| Compound | Space group | Method | Formation energy [eV/atom] |
|---|---|---|---|
| Cu₄Se₃Tl | P4/mmm, tetragonal | DFT (r2SCAN) | -0.24 |
| AgSc₂Zn₃ | Pmm2, orthorhombic | DFT (r2SCAN) | -0.34 |